Simulation summary

HfTi2Ir2In3 [Amm2] by r2SCAN => N(E_F) 0.24 per eV per atom
Ac₄AuI₅ [No. 12] by r²SCAN+rVV10 => iodine 5p band centre (filled states only, Fermi level at zero) -4.65 eV
MgTcCl6 [C2/m] by r²SCAN+rVV10 => m_dh* 3.9 m₀, effective density of states at the valence band edge at 300 K 1.9e+20 cm⁻³, E(VB) − E(VB−1) in the spin channel of the valence-band maximum 0.12 eV
Ni₂PtAl₃ [No. 123] by r2SCAN => nickel 3d density of states at the Fermi energy per eV per nickel atom 0.40, platinum 5d density of states at the Fermi energy per eV per platinum atom 0.35, aluminum 3p density of states at the Fermi energy per eV per aluminum atom 0.22
Ag2Sc2HfS6 [P-31m] by r2SCAN => m_e* (DOS) 1.5 m₀, 300 K effective density of conduction-band states N_C 4.8e+19 cm⁻³, energy offset of the second conduction band from the first 0.28 eV, valence-band hole effective mass 0.58 m₀, m_dh* 2.4 m₀, effective density of states at the valence band edge at 300 K 9.3e+19 cm⁻³
SrRhIrSn₂ [No. 129] by r2SCAN => bulk modulus B_0 109 GPa
C₅H₅N₃O₄ [No. 14] by r²SCAN+rVV10 => energy above the convex hull 341 meV atom⁻¹, cohesion energy 4.83 eV per atom, crystal density 1.85 g/cm³
C12H22Br2MgN10O6 [P-1] by r²SCAN+rVV10 => stiffness coefficient c44 5.6 GPa, stiffness coefficient c55 3.1 GPa, stiffness coefficient c66 9.5 GPa, stiffness coefficient c14 0.8 GPa, stiffness coefficient c15 -0.5 GPa, stiffness coefficient c16 0.1 GPa
FrCm2F8 [C2/m] by r2SCAN => cell volume per atom 16.5 A^3/atom
La₃P₂S [No. 71] by r²SCAN+rVV10 => average QTAIM atomic volume of La 22.4 Å³, average QTAIM atomic volume of P 32.2 Å³, average QTAIM atomic volume of S 29.4 Å³
NaVOF₄ [No. 14] by r2SCAN => electric field gradient V_zz at Na 0.64 ×10²¹ V/m², EFG asymmetry parameter η at the Na site 0.92, modulus of the sodium nuclear quadrupole coupling e²Qq/h 1.61 MHz, highest nuclear quadrupole resonance frequency of sodium 0.910 MHz, electric field gradient V_zz at V 1.22 ×10²¹ V/m², EFG asymmetry parameter η at the V site 0.99
LaAsS [Pnma] by r2SCAN => optical reflectivity R at 450 nm 42 %, optical reflectivity R at 550 nm 37 %, optical reflectivity R at 633 nm 36 %, optical reflectivity R at 650 nm 36 %
Ag₅BiS₄ [No. 59] by r2SCAN => shear modulus of elasticity 10.0 GPa, Young modulus 27.4 GPa, Poisson's ratio 0.37, crystal density 6.71 g/cm³, hydrostatic bulk modulus 31.9 GPa, elastic anisotropy index Aᵁ 1.1
HfIrPtZn [No. 216] by r2SCAN => real permittivity ε′ at 633 nm -4.2, imaginary part of the dielectric function at 633 nm 12
CaNi₂Sn₂ [No. 12] by r2SCAN => shear modulus of elasticity 19.9 GPa, Young modulus 54.9 GPa, Poisson's ratio 0.38, crystal density 6.49 g/cm³, hydrostatic bulk modulus 75.4 GPa, elastic anisotropy index Aᵁ 3.5
Ta₃Mo₂Fe [No. 123] by r2SCAN => electric field gradient V_zz at Mo 2.23 ×10²¹ V/m², EFG asymmetry parameter η at the Mo site 0.00, modulus of the molybdenum nuclear quadrupole coupling e²Qq/h 1.19 MHz, highest nuclear quadrupole resonance frequency of molybdenum 0.356 MHz, electric field gradient V_zz at Fe -2.30 ×10²¹ V/m², EFG asymmetry parameter η at the Fe site 0.00
BiSc₆S₄ [No. 63] by r2SCAN => CIELAB lightness L* 76, a* value 0.00, yellowness (b*) 22, CIE 1976 a,b chroma 22
LaAgSn [Pnma], 119Sn Mössbauer spectrum by r2SCAN => Sn IS vs. CaSnO₃ or SnO₂ 1.77 mm/s, tin quadrupole splitting Δ -0.56 mm/s, electric field gradient V_zz at Sn 5.89 ×10²¹ V/m², EFG asymmetry parameter η at the Sn site 0.97
columbite manganese(II) niobate by r²SCAN+U => m_e* (DOS) 14 m₀, 300 K effective density of conduction-band states N_C 1.4e+21 cm⁻³, ΔE to next CB (same spin) 0.00 eV, valence-band hole effective mass 9.4 m₀, m_dh* 8.4 m₀, effective density of states at the valence band edge at 300 K 6.1e+20 cm⁻³
K₃Ac₃PaS₈ [No. 166] by r²SCAN+rVV10 => cell volume per atom 31.9 A^3/atom
RuRhZnSb [F-43m] by r2SCAN => N(E_F) 0.44 per eV per atom
Li₂CoAlO₄ [No. 12] by r²SCAN+U => m_e* at 2° from the ab-plane normal 1.1 m₀, b-axis electron effective mass 1.9 m₀, conduction-band effective mass at 2° from the a axis 16 m₀
Cs₂BaCd₂O₄ [No. 12] by HSE06 => calculated direct gap E_g^dir 2.87 eV, calculated E_g (with SOC) 2.80 eV
BiMgO₂F [No. 11] by r²SCAN shifted to the HSE06 gap => refractive index at 589 nm for light polarized at 26° to a 1.90, index of refraction along b at a wavelength of 589 nm 2.00, 589 nm refractive index for polarization 23° off the c-axis 2.01